First-principles data

1. monoclinic GeH2I2 (C2/m): HSE computed band gap 2.8 eV